We ran optB88-vdW on AgBiO₃ (silver bismuthate) (space group #148) (remark: doubtful) and found that its density of electronic states g(E) within roughly 0.2 eV on either side of the Fermi level is 0.364 states/eV per atom.
When CuSbCl₂I₂ (space group #156) (pressure: 1 GPa) is calculated with GGA-PBEsol, the density of electronic states g(E) within roughly 0.2 eV on either side of the Fermi level is 0.574 states/eV per atom.
When FeRhNi₂ (space group #216) (using the FeCoNi₂ cell parameters) is calculated with GGA-PBEsol, the density of electronic states g(E) within roughly 0.2 eV on either side of the Fermi level is 1.226 states/eV per atom, the ⟨v_F⟩ is 2.195 10⁵ m/s, the DOS spin polarization near E_F is 3.05 % and the max. atomic spin moment m_s is 2.659 μ_B.
When YGa3 (space group Pm-3m) is calculated with GGA-PBEsol, the density of electronic states g(E) within roughly 0.2 eV on either side of the Fermi level is 0.439 states/eV per atom, the Hill-averaged shear modulus G_H is 44.69 GPa, the E_Hill is 112.2 GPa, the elastic stiffness c11 is 134.8 GPa, the elastic stiffness c12 is 47.19 GPa and the elastic stiffness c44 is 45.29 GPa.
We ran r²SCAN on B2 NiMn (space group Pm-3m) and found that its density of electronic states g(E) within roughly 0.2 eV on either side of the Fermi level is 0.529 states/eV per atom, its ⟨v_F⟩ is 4.721 10⁵ m/s, its DOS spin polarization near E_F is -41.84 % and its max. atomic spin moment m_s is 3.834 μ_B.
When MoVS4 (space group P-6m2) is calculated with GGA-PBE, the density of electronic states g(E) within roughly 0.2 eV on either side of the Fermi level is 0.322 states/eV per atom, the DOS spin polarization near E_F is -35.50 % and the max. atomic spin moment m_s is 0.627 μ_B.
When ZrNbCN (space group P4/mmm) is calculated with rSCAN, the density of electronic states g(E) within roughly 0.2 eV on either side of the Fermi level is 0.358 states/eV per atom and the ⟨v_F⟩ is 8.117 10⁵ m/s.
We ran GGA-PBEsol on ErSi2 (space group P6/mmm) (-3% biaxial strain in the (0001) plane) (remark: doubtful) and found that its density of electronic states g(E) within roughly 0.2 eV on either side of the Fermi level is 2.159 states/eV per atom, its ⟨v_F⟩ is 0.996 10⁵ m/s and its strain energy per atom is -7.397 meV atom⁻¹.
When Ti₄TeS₃ (space group #187) ([1-100], [11-20] shear strain component = +3%) is calculated with GGA-PBE, the density of electronic states g(E) within roughly 0.2 eV on either side of the Fermi level is 0.617 states/eV per atom, the strain energy per atom is 2.656 meV atom⁻¹ and the stress in shear is 1.760 GPa.
When SnGeSi (space group #156) (+2.4% uniaxial deformation along [0001], cell otherwise fixed) is calculated with r²SCAN, the density of electronic states g(E) within roughly 0.2 eV on either side of the Fermi level is 0.022 states/eV per atom, the strain energy per atom is 6.127 meV atom⁻¹ and the uniaxial stress (tension positive) is 3.227 GPa.
When WP (tungsten monophosphide) (space group #109) is calculated with r²SCAN, the density of electronic states g(E) within roughly 0.2 eV on either side of the Fermi level is 0.507 states/eV per atom, the ⟨v_F⟩ is 4.946 10⁵ m/s, the Hill-averaged shear modulus G_H is 130.0 GPa, the E_Hill is 333.1 GPa, the elastic stiffness c11 is 438.5 GPa and the elastic stiffness c12 is 183.3 GPa.
When Hf₂ZrTi₂N₅ (space group #139) (ε_biax = -1.5% in the (001) plane) is calculated with GGA-PBEsol, the density of electronic states g(E) within roughly 0.2 eV on either side of the Fermi level is 0.370 states/eV per atom, the strain energy per atom is 11.12 meV atom⁻¹ and the mean biaxial stress (tension positive) is -11.41 GPa.
When Be₂TaVC₂ (space group #187) (ε_biax = +0.75% in the (10-10) plane) is calculated with GGA-PBEsol, the density of electronic states g(E) within roughly 0.2 eV on either side of the Fermi level is 0.480 states/eV per atom, the strain energy per atom is 1.264 meV atom⁻¹ and the mean biaxial stress (tension positive) is 3.747 GPa.
When Ga4N3As (space group Pmm2) (+2.25% shear strain between [010] and [100]) is calculated with GGA-PBE, the density of electronic states g(E) within roughly 0.2 eV on either side of the Fermi level is 0.087 states/eV per atom, the strain energy per atom is 1.134 meV atom⁻¹ and the stress in shear is 1.135 GPa.
When CSi₃ (space group #156) is calculated with GGA-PBE, the density of electronic states g(E) within roughly 0.2 eV on either side of the Fermi level is 0.213 states/eV per atom and the ⟨v_F⟩ is 5.147 10⁵ m/s.
We ran rev-vdW-DF2 on Mn₄Ga₃Al (space group #47) and found that its density of electronic states g(E) within roughly 0.2 eV on either side of the Fermi level is 0.489 states/eV per atom, its DOS spin polarization near E_F is -27.43 % and its max. atomic spin moment m_s is 2.348 μ_B.